formula	symmetry	method	result
Li₃Ce₃TiS₈	R3̄m	r²SCAN	minimum titanium–sulfur bond distance d_min 2.49 Å; minimum lithium–sulfur bond distance d_min 2.72 Å; minimum cerium–sulfur bond distance d_min 2.80 Å
MnGa₂WO₈	Cmmm	r2SCAN+U	minimum manganese–oxygen bond distance d_min 1.88 Å; minimum gallium–oxygen bond distance d_min 1.91 Å; minimum tungsten–oxygen bond distance d_min 1.91 Å
Ba₂Sr₆PtIn	Fm3̄m	r²SCAN	minimum strontium–platinum bond distance d_min 2.99 Å; minimum strontium–indium bond distance d_min 3.37 Å; minimum barium–strontium bond distance d_min 4.50 Å
DyAl₃C₃	P6₃/mmc	r²SCAN	minimum aluminum–carbon bond distance d_min 1.97 Å; minimum dysprosium–carbon bond distance d_min 2.55 Å
LaAgSn	Pnma	r²SCAN	minimum silver–tin bond distance d_min 2.81 Å; minimum lanthanum–silver bond distance d_min 3.31 Å
Y₂Pd₃Si₂	C2/m	r²SCAN	minimum palladium–silicon bond distance d_min 2.52 Å; minimum yttrium–silicon bond distance d_min 2.92 Å
Nd₄RhBr₅	C2/m	r2SCAN+rVV10	minimum neodymium–rhodium bond distance d_min 2.76 Å; minimum neodymium–bromine bond distance d_min 2.99 Å
Ti₆MoPd	I4/mmm	r²SCAN	minimum titanium–molybdenum bond distance d_min 2.71 Å; minimum titanium–palladium bond distance d_min 2.71 Å; nearest-neighbour Ti–Ti distance 2.80 Å
AuTaS3	Pnma	r²SCAN	minimum tantalum–sulfur bond distance d_min 2.29 Å; minimum gold–sulfur bond distance d_min 2.42 Å
C₂₀H₁₄Cl₂	P2₁/c	r2SCAN+rVV10	minimum carbon–hydrogen bond distance d_min 1.08 Å; nearest-neighbour C–C distance 1.37 Å; minimum carbon–chlorine bond distance d_min 1.74 Å
CaCoIr₂Ga₄	R3̄m	r²SCAN	minimum cobalt–gallium bond distance d_min 2.49 Å; minimum iridium–gallium bond distance d_min 2.51 Å; minimum calcium–gallium bond distance d_min 3.06 Å
Ba₃MgPu₂O₉	P3̄m1	r²SCAN	minimum plutonium–oxygen bond distance d_min 2.08 Å; minimum magnesium–oxygen bond distance d_min 2.12 Å; minimum barium–oxygen bond distance d_min 2.93 Å
Ac₂NbVO₆	R3̄	r2SCAN+U	minimum niobium–oxygen bond distance d_min 2.05 Å; minimum vanadium–oxygen bond distance d_min 2.11 Å; minimum actinium–oxygen bond distance d_min 2.54 Å
PuFeH₄	Cmcm	r²SCAN	minimum iron–hydrogen bond distance d_min 1.66 Å; minimum plutonium–hydrogen bond distance d_min 2.33 Å
PtIrI6Br	P312	r2SCAN+rVV10	minimum iridium–iodine bond distance d_min 2.67 Å; minimum platinum–iodine bond distance d_min 2.69 Å; minimum iodine–bromine bond distance d_min 3.48 Å
MgPt6Ga8	R-3	r²SCAN	minimum platinum–gallium bond distance d_min 2.50 Å; minimum magnesium–platinum bond distance d_min 2.68 Å
C8H14Cl4CuN4S2	P-1	r2SCAN+rVV10	minimum nitrogen–hydrogen bond distance d_min 1.02 Å; minimum carbon–hydrogen bond distance d_min 1.08 Å; minimum carbon–nitrogen bond distance d_min 1.32 Å; nearest-neighbour C–C distance 1.35 Å; minimum carbon–sulfur bond distance d_min 1.72 Å; minimum hydrogen–chlorine bond distance d_min 2.16 Å
G-phase Nb₆Co₁₆Ge₇	-	r²SCAN	minimum cobalt–germanium bond distance d_min 2.32 Å; minimum niobium–cobalt bond distance d_min 2.77 Å
Li3Tl2RhO6	C2/m	r²SCAN	minimum lithium–oxygen bond distance d_min 2.00 Å; minimum rhodium–oxygen bond distance d_min 2.03 Å; minimum thallium–oxygen bond distance d_min 2.28 Å
Ba₄YFe₃O₁₂	P1̄	r2SCAN+U	minimum iron–oxygen bond distance d_min 1.80 Å; minimum yttrium–oxygen bond distance d_min 2.19 Å; minimum barium–oxygen bond distance d_min 2.71 Å
TiV3Te8	R-3m	r2SCAN+rVV10	minimum vanadium–tellurium bond distance d_min 2.72 Å; minimum titanium–tellurium bond distance d_min 2.74 Å
LiBiW₂O₈	P2/c	r²SCAN	minimum tungsten–oxygen bond distance d_min 1.78 Å; minimum lithium–oxygen bond distance d_min 1.99 Å; minimum bismuth–oxygen bond distance d_min 2.31 Å
Pt₇AlSi₂	I4/mmm	r²SCAN	minimum platinum–silicon bond distance d_min 2.43 Å; minimum platinum–aluminum bond distance d_min 2.78 Å; nearest-neighbour Pt–Pt distance 2.78 Å
TlPdCl₆	C2/m	r2SCAN+rVV10	minimum palladium–chlorine bond distance d_min 2.33 Å; minimum thallium–chlorine bond distance d_min 2.55 Å
U₃Fe₄Ge₄	Immm	r²SCAN	nearest-neighbour Fe–Fe distance 2.44 Å; nearest-neighbour Ge–Ge distance 2.50 Å; minimum iron–germanium bond distance d_min 2.51 Å; minimum uranium–germanium bond distance d_min 2.93 Å; minimum uranium–iron bond distance d_min 2.97 Å
YAgCuTe₃	P2₁/m	r2SCAN+rVV10	nearest-neighbour Cu–Cu distance 2.57 Å; minimum copper–tellurium bond distance d_min 2.61 Å; minimum silver–tellurium bond distance d_min 2.83 Å; minimum yttrium–tellurium bond distance d_min 3.09 Å
CuCoCrO4	P4122	r2SCAN+U	minimum cobalt–oxygen bond distance d_min 1.91 Å; minimum copper–oxygen bond distance d_min 1.94 Å; minimum chromium–oxygen bond distance d_min 1.97 Å
CuAlZrS₄	Imma	r²SCAN	minimum copper–sulfur bond distance d_min 2.29 Å; minimum aluminum–sulfur bond distance d_min 2.43 Å; minimum zirconium–sulfur bond distance d_min 2.55 Å
C₁₄H₁₂ClN₅	P1̄	r2SCAN+rVV10	minimum hydrogen–nitrogen bond distance d_min 1.01 Å; minimum carbon–hydrogen bond distance d_min 1.08 Å; minimum carbon–nitrogen bond distance d_min 1.17 Å; nearest-neighbour C–C distance 1.38 Å; minimum carbon–chlorine bond distance d_min 1.74 Å
Ti₂MnIr₂CuAl₂	P4̄m2	r²SCAN	minimum titanium–iridium bond distance d_min 2.57 Å; minimum titanium–manganese bond distance d_min 2.57 Å; minimum iridium–aluminum bond distance d_min 2.59 Å; minimum manganese–aluminum bond distance d_min 2.59 Å; minimum copper–aluminum bond distance d_min 2.61 Å
Ba₂Pd₆InGe	C2/m	r²SCAN	minimum palladium–germanium bond distance d_min 2.47 Å; minimum palladium–indium bond distance d_min 2.69 Å; minimum barium–palladium bond distance d_min 3.25 Å
Fe₂IrPt₉	P4/mmm	r²SCAN	minimum iron–platinum bond distance d_min 2.72 Å; nearest-neighbour Pt–Pt distance 2.73 Å; minimum iridium–platinum bond distance d_min 2.76 Å